Calculated properties

* rhombohedral Sb2Se3, two-dimensional structure, 2-layer: r2SCAN+D3(BJ) mean distance to the nearest neighbour 2.827 Å, height between the outermost atoms 16.53 Å, mean spacing of the layers 9.683 Å
* TaN (space group P-62m), (10-10) facet, 15.1 Å thick film: DFT-PBE mean distance to the nearest neighbour 2.047 Å, distance between the film's outermost nuclei 13.57 Å, shortest distance between two atoms 1.927 Å
* AlCu (space group P-6m2), (11-20) facet, 11.0 Å thick film: DFT-PBEsol mean distance to the nearest neighbour 2.484 Å, distance between the film's outermost nuclei 9.713 Å, shortest distance between two atoms 2.429 Å
* Hf2Pd (space group I4/mmm), (1 0 0) facet, 4.9 Å thick film: DFT-PBEsol mean distance to the nearest neighbour 2.794 Å, distance between the film's outermost nuclei 3.268 Å, shortest distance between two atoms 2.753 Å